## Ta3Co2Cu [P4/mmm, #123]
MACE-MPA-0 (machine-learned potential) results
arithmetic mean of the Voigt and Reuss shear moduli: 52.37 GPa
E_VRH: 143.3 GPa
elastic constant C11: 256.1 GPa
elastic constant C12: 150.6 GPa
elastic constant C13: 153.4 GPa
elastic constant C33: 212.5 GPa